* ordered Cs0.5K0.5 (space group Pm-3m), -3% biaxial strain in the (001) plane: PET-OMat-S (machine-learned potential) energy relative to the unstrained cell -0.969 meV/atom, mean in-plane stress, positive in tension 0.008 GPa
* ordered In0.5Ga0.5P0.5Sb0.5 (space group P3m1), -1.2% biaxial strain in the (0001) plane: DFT (LDA) energy relative to the unstrained cell 3.443 meV/atom, mean in-plane stress, positive in tension -1.777 GPa
* beta-Si3N4, +1% uniaxial strain along [0001]: DFT (PBEsol) energy relative to the unstrained cell 1.493 meV/atom, uniaxial stress, positive in tension 4.709 GPa
* paraelectric LiNbO3 (space group R-3c), -1% biaxial strain in the (11-20) plane: DFT (PBEsol) energy relative to the unstrained cell 2.440 meV/atom, mean in-plane stress, positive in tension -3.307 GPa
* Ni3Sb2PCl (space group C2), -3% uniaxial strain along [001]: SevenNet-l3i5 (machine-learned potential) energy relative to the unstrained cell 3.563 meV/atom, uniaxial stress, positive in tension -2.294 GPa
* ordered Ge0.5Sn0.5Si2N4 (space group P1), -1.2% uniaxial strain along [100]: DFT (PBEsol) energy relative to the unstrained cell 1.908 meV/atom, uniaxial stress, positive in tension -4.610 GPa
* BaPbTi2O6 (space group Imm2), -1.5% biaxial strain in the (001) plane, other dimensions held: PET-MAD-S 1.6 (machine-learned potential) energy relative to the unstrained cell 6.453 meV/atom, mean in-plane stress, positive in tension -5.636 GPa
* InGaZnO4 (space group R3m), +2% uniaxial strain along [11-20], other dimensions held: MACE-MPA-0 (machine-learned potential) energy relative to the unstrained cell 3.294 meV/atom, uniaxial stress, positive in tension 4.268 GPa
* KF (space group Fm-3m), +3.6% biaxial strain in the (111) plane, other dimensions held: DFT (PBE) energy relative to the unstrained cell 8.395 meV/atom, mean in-plane stress, positive in tension 2.077 GPa
* ordered Sn0.25Si0.75 (space group P3m1), -0.8% biaxial strain in the (0001) plane: revPBE energy relative to the unstrained cell 1.517 meV/atom, mean in-plane stress, positive in tension -1.243 GPa
* CaPt2Al9 (space group P6/mmm), -2% biaxial strain in the (0001) plane: MACE-MPA-0 (machine-learned potential) energy relative to the unstrained cell 7.691 meV/atom, mean in-plane stress, positive in tension -3.472 GPa
* ordered W0.25Mo0.75S1.75Te0.25 (space group P3m1), -2% biaxial strain in the (0001) plane: PBE+D3(BJ) energy relative to the unstrained cell 13.45 meV/atom, mean in-plane stress, positive in tension -5.931 GPa
* PbSnSeTe (space group P4/mmm), +2% uniaxial strain along [110], other dimensions held: DFT (PBEsol) energy relative to the unstrained cell 4.442 meV/atom, uniaxial stress, positive in tension 2.351 GPa
* PbO, two-dimensional (2D) nanosheet, +1.5% biaxial strain in its plane: PET-OMat-S (machine-learned potential) energy relative to the unstrained cell 1.981 meV/atom, mean in-plane stress, positive in tension 0.581 N/m
* alpha-NiS (space group P63/mmc), +1.2% biaxial strain in the (0001) plane: PET-OMat-S (machine-learned potential) energy relative to the unstrained cell 2.160 meV/atom, mean in-plane stress, positive in tension 2.212 GPa
* Ca3CTe (space group Pm-3m), -0.75% uniaxial strain along [001]: DFT (PBEsol) energy relative to the unstrained cell 0.346 meV/atom, uniaxial stress, positive in tension -0.658 GPa
* ZnTe (space group F-43m), +2% biaxial strain in the (001) plane: DFT (PBE) energy relative to the unstrained cell 4.350 meV/atom, mean in-plane stress, positive in tension 1.149 GPa
* Sn2GePb (space group P3m1), -3% uniaxial strain along [0001]: SCAN (remark: doubtful) energy relative to the unstrained cell 7.256 meV/atom
* ordered W0.5Mo0.5S1.5Se0.5 (space group P3m1), -0.5% biaxial strain in the (0001) plane: GFN1-xTB (tight binding) energy relative to the unstrained cell 0.575 meV/atom, mean in-plane stress, positive in tension -1.018 GPa
* HfGeSi4N8 (space group I-4), -1.5% biaxial strain in the (001) plane: DFT (PBE) energy relative to the unstrained cell 3.686 meV/atom, mean in-plane stress, positive in tension -3.630 GPa
* CoPtNi6Si4 (space group Pm), +1.6% uniaxial strain along [010], other dimensions held: MACE-MPA-0 (machine-learned potential) energy relative to the unstrained cell 2.864 meV/atom, uniaxial stress, positive in tension 4.935 GPa
* ordered Ge0.25Si0.75O2 (space group C2), -1% biaxial strain in the (001) plane: SevenNet-l3i5 (machine-learned potential) energy relative to the unstrained cell 0.544 meV/atom, mean in-plane stress, positive in tension -0.564 GPa
* AlGaMgO4 (space group R3m), +2.4% biaxial strain in the (11-20) plane, other dimensions held: PET-MAD-S 1.6 (machine-learned potential) energy relative to the unstrained cell 14.27 meV/atom, mean in-plane stress, positive in tension 8.758 GPa
* AuPb2Sn2 (space group Ccc2), +1% biaxial strain in the (001) plane: MACE-MPA-0 (machine-learned potential) energy relative to the unstrained cell 0.865 meV/atom, mean in-plane stress, positive in tension 0.487 GPa
* NbW2S5Se, two-dimensional (2D) nanosheet, +1.5% uniaxial strain along a shortest lattice vector: PET-OMat-S (machine-learned potential) energy relative to the unstrained cell 2.129 meV/atom, uniaxial stress, positive in tension 1.494 N/m
* Mn3AuZn2 (space group Cmmm), -1.6% uniaxial strain along [001]: MACE-MPA-0 (machine-learned potential) energy relative to the unstrained cell 0.627 meV/atom, uniaxial stress, positive in tension -0.813 GPa
* ordered PtGe0.5Si0.5 (space group Pmc21), +3% biaxial strain in the (001) plane: MACE-MPA-0 (machine-learned potential) energy relative to the unstrained cell 17.92 meV/atom, mean in-plane stress, positive in tension 5.653 GPa
* SnGe2Se3 (space group C2/m), +1.5% biaxial strain in the (010) plane: DFT (PBE) energy relative to the unstrained cell 3.178 meV/atom, mean in-plane stress, positive in tension 1.296 GPa
* FePtNi6 (space group P4/mmm), -1.5% biaxial strain in the (001) plane: PET-OMat-S (machine-learned potential) energy relative to the unstrained cell 4.247 meV/atom, mean in-plane stress, positive in tension -4.037 GPa
* ordered Ge0.5Si0.5O2 (space group Cmmm), +2% biaxial strain in the (001) plane, other dimensions held: PET-OMat-S+D3(BJ) (machine-learned potential) energy relative to the unstrained cell 10.17 meV/atom, mean in-plane stress, positive in tension 8.716 GPa
* ordered Cd0.5Zn0.5SnO3 (space group R3), +1% biaxial strain in the (10-10) plane: MACE-MPA-0+D3(BJ) (machine-learned potential) energy relative to the unstrained cell 1.541 meV/atom, mean in-plane stress, positive in tension 1.949 GPa
* AgZn3 (space group P-6m2), +2.4% biaxial strain in the (0001) plane: PET-OMAD-S (machine-learned potential) energy relative to the unstrained cell 7.177 meV/atom, mean in-plane stress, positive in tension 3.305 GPa